First-principles data

We ran r2SCAN+rVV10 on tetragonal CsCdP (space group P4/nmm, tetragonal) and found that its nearest-neighbour bond length d(Cd–P) is 2.72 Å and its nearest-neighbour bond length d(Cs–P) is 3.54 Å.